DFT results

crystal, symmetry, system, theory, remark, result
4H-tin disulfide, "P63mc, no. 186", uniaxially strained by +2% along [11-20], MACE-MPA-0+D3(BJ) (machine-learned potential), -, E(ε) − E(0) 3.291 meV per atom; tension-positive uniaxial stress 2.337 GPa
Ni3CoHf2Si4, "Cm, no. 8", sheared by +0.75% between the [001] and [010] axes, PET-OMAD-S (machine-learned potential), -, E(ε) − E(0) 0.165 meV per atom; shearing stress (τ) 0.534 GPa
V2Pt3Zn, P4/mmm, +0.8% biaxial strain in the (110) plane, PET-OMat-S (machine-learned potential), -, E(ε) − E(0) 1.552 meV per atom; half-trace of the in-plane stress tensor (compression negative) 2.108 GPa
Bi2AlGa, "Pmm2, no. 25", -3% biaxial strain parallel to (001), GGA-PBEsol, doubtful, E(ε) − E(0) 11.64 meV per atom
tellurium (Te), "P3121, no. 152", "uniaxial ε_[0001] = +2.4%, ε⊥ = 0", GGA-PBEsol, doubtful: it relaxed to a cell whose proportions differ from the given one's by over 8%, E(ε) − E(0) 5.003 meV per atom; tension-positive uniaxial stress 2.080 GPa
GeSi2, "P-3m1, no. 164", -1.2% biaxial strain parallel to (0001), Tersoff (force field), -, E(ε) − E(0) 3.911 meV per atom; half-trace of the in-plane stress tensor (compression negative) -2.540 GPa
Sc3SiS2, "Immm, no. 71", -0.5% biaxial strain parallel to (001), PET-OMat-S (machine-learned potential), -, E(ε) − E(0) 0.530 meV per atom; half-trace of the in-plane stress tensor (compression negative) -0.918 GPa
Cu3AsS4, "P-43m, no. 215", +2% biaxial strain parallel to (111), PET-MAD-S 1.6 (machine-learned potential), -, E(ε) − E(0) 6.897 meV per atom; half-trace of the in-plane stress tensor (compression negative) 2.898 GPa
TiZr2S4Se2, "P3m1, no. 156", uniaxially strained by +3% along [11-20], SevenNet-l3i5+D3(BJ) (machine-learned potential), -, E(ε) − E(0) 5.745 meV per atom; tension-positive uniaxial stress 2.803 GPa
C5H4F2OS2, "C2/c, no. 15", "+1.5% biaxial strain in (100), no Poisson relaxation", rVV10, -, E(ε) − E(0) 0.573 meV per atom; half-trace of the in-plane stress tensor (compression negative) 0.467 GPa
Ba4AsS3, "Pm-3m, no. 221", "+3.6% biaxial strain in (111), no Poisson relaxation", r²SCAN, doubtful, E(ε) − E(0) 22.91 meV per atom
niobium arsenide (NbAs), "I41md, no. 109", sheared by +1.12% between the [001] and [110] axes, WC, -, E(ε) − E(0) 0.367 meV per atom; shearing stress (τ) 0.776 GPa